| Formula | Symmetry | Case | Method | Remark | Substitution energy E_sub [eV] |
|---|---|---|---|---|---|
| orthorhombic NiBiTe | Pmn21, #31 | Al at the Ni position (AlNi), on 1 of 8 sublattice sites | optB86b-vdW | doubtful: it includes the strain energy of another functional's geometry | 0.3 |
| skippenite (Bi2Se2Te) | R-3m, #166 | Ta at the Bi position (TaBi), on 1 of 14 sublattice sites | rVV10 | - | 0.8 |
| monoclinic LaPd4Zn8 | C2/m, #12 | Ga at the Zn position (GaZn) (14-fold site), on 1 of 16 sublattice sites | TM | doubtful: it includes the strain energy of another functional's geometry | -0.4 |
| InGa3As4 | P3m1 | Pb substituting for In, 1 in 4 | PBEsol+D3 | doubtful: it includes the strain energy of another functional's geometry | 1.2 |
| infinite-layer SrCuO2 | - | Na at the Sr position (NaSr), on 1 of 8 sublattice sites | DFT (r2SCAN) | doubtful | 3.9 |
| In2GaAlTe4 | I-42m | Cd substituting for In, 1 in 8 | DFT (r2SCAN) | doubtful: the cell's symmetry or starting geometry may have kept it from a lower structure | 0.7 |
| Hf3ZrS5Se3 | P3m1 | V substituting for Hf (site 2 of 3), 1 in 9 | rVV10 | - | 2.9 |
| skutterudite RhAs3 | - | Ru at the Rh position (RuRh), on 1 of 8 sublattice sites | MACE-MPA-0 (machine-learned potential) | - | 0.6 |
| monoclinic AgSn2As3 | Cc, #9 | Ge at the As position (GeAs) (site 1 of 3), on 1 of 18 sublattice sites | hybrid DFT (HSE06) | doubtful: it includes the strain energy of another functional's geometry | 0.8 |
| orthorhombic Ti3Pt2Zn | Pmma, #51 | Hf at the Ti position (HfTi) (next to 4 Pt, 4 Ti and 4 Zn), on 1 of 12 sublattice sites | DFT-PBEsol | - | 0.3 |
| hexagonal LaCo2 | P6/mmm, #191 | Ce at the La position (CeLa), on 1 of 8 sublattice sites | optPBE-vdW | doubtful: it includes the strain energy of another functional's geometry | 0.1 |
| orthorhombic Ca2Rh4Sn3Sb | C222, #21 | Ga at the Sn position (GaSn) (4-fold site), on 1 of 9 sublattice sites | hybrid DFT (HSE06) | - | -0.3 |
| trigonal ordered CdS0.375Se0.625 | P3m1, #156 | As at the Se position (AsSe) (site 2 of 5), on 1 of 15 sublattice sites | DFT (r2SCAN) | - | 2.3 |
| triclinic Ga3Al3PAs5 | P1, #1 | S at the As position (SAs) (site 2 of 5), on 1 of 10 sublattice sites | hybrid DFT (HSE06) | doubtful | 0.6 |
| rock salt CdS | Fm-3m, #225 | Ge at the Cd position (GeCd), on 1 of 27 sublattice sites | r2SCAN+D3(BJ) | doubtful | 0.9 |
| cubic NaInGe | F-43m, #216 | Hg at the Na position (HgNa), on 1 of 8 sublattice sites | DFT-PBEsol | - | 1.0 |
| wurtzite GaP | P63mc | Cu substituting for Ga, 1 in 18 | hybrid DFT (HSE06) | doubtful: it includes the strain energy of another functional's geometry | 2.7 |
| Fe5Al8 | I-43m | Ni substituting for Fe (12-fold site), 1 in 10 | DFT (r2SCAN) | - | -0.4 |
| triclinic InAl3P2As2 | P1, #1 | Si at the P position (SiP) (next to 3 Al and 1 In), on 1 of 12 sublattice sites | SCAN | doubtful: it includes the strain energy of another functional's geometry | 2.4 |
| rhombohedral Ta3WO6 | R3, #146 | Nb at the Ta position (NbTa) (site 3 of 3), on 1 of 12 sublattice sites | DFT (r2SCAN) | - | -1.1 |
| tetragonal Fe2B | I4/mcm, #140 | Ni at the Fe position (NiFe), on 1 of 16 sublattice sites | DFT (r2SCAN) | doubtful | 0.1 |
| Rb2MgCdF6 | P4/mmm | Br substituting for F (next to 2 Cd), 1 in 18 | r2SCAN+D3(BJ)-ATM | - | 3.4 |
| 4H-SnS2 | P63mc | Ag substituting for Sn, 1 in 8 | r2SCAN+D3(BJ) | - | 3.0 |
| Pb3S2Te | P-1 | I substituting for Te, 1 in 4 | hybrid DFT (HSE06) | doubtful: it includes the strain energy of another functional's geometry | 0.4 |
| rhombohedral FeZnSn2O6 | R3, #146 | Co at the Fe position (CoFe), on 1 of 4 sublattice sites | DFT (r2SCAN) | doubtful: the cells may differ in a second way, such as a distortion that only some of them made, so their differences needn't come from the stated change | -0.5 |
| tetragonal Y2CoAg | P4/mmm, #123 | Ni at the Co position (NiCo), on 1 of 8 sublattice sites | DFT (LDA) | doubtful: it includes the strain energy of another functional's geometry | -0.4 |
| orthorhombic LaPd2Ge | Pnma, #62 | Cu at the Pd position (CuPd), on 1 of 16 sublattice sites | hybrid DFT (HSE06) | doubtful: it includes the strain energy of another functional's geometry | 1.3 |
| tetragonal RbCl2 | I4/mmm, #139 | Se at the Cl position (SeCl) (6-fold site), on 1 of 20 sublattice sites | WC | doubtful: it includes the strain energy of another functional's geometry | 2.5 |
| orthorhombic Ca2PtO4 | Pbam, #55 | N at the O position (NO) (next to 2 Pt), on 1 of 16 sublattice sites | GAM | doubtful: it includes the strain energy of another functional's geometry | 3.3 |
| Cs3Ag2Cl3Br2 | Fmmm | I substituting for Cl (next to 6 Cs), 1 in 9 | vdW-DF2 | doubtful: it includes the strain energy of another functional's geometry | 0.6 |
| Cr3Si-type Mo3Si | - | Al at the Mo position (AlMo), on 1 of 24 sublattice sites | DFT-PBEsol | - | 0.9 |
| full-Heusler MnCo2Al | - | Pb at the Mn position (PbMn), on 1 of 8 sublattice sites | BEEF-vdW | - | 2.8 |